First-principles data

gaseous NbHEt4, name: tetraethylhydridoniobium by ωB97M-V//ωB97X-D3(BJ) → Nb(4d) character of the attached electron's orbital at the anion's equilibrium geometry 88 %, H(1s) character of the attached electron's orbital at the anion's equilibrium geometry 7 %, RMS radius of the excess-electron orbital in the relaxed anion 1.6 Å
gaseous Nb(O)H(OiPr)2, name: hydridodiisopropoxooxoniobium by ωB97M-V//ωB97X-D3(BJ) → Nb(4d) character of the attached electron's orbital at the anion's equilibrium geometry 80 %, O(2p) character of the attached electron's orbital at the anion's equilibrium geometry 10 %, excess-electron orbital weight outside the occupied free-atom shells (relaxed anion) 4 %, RMS radius of the excess-electron orbital in the relaxed anion 1.5 Å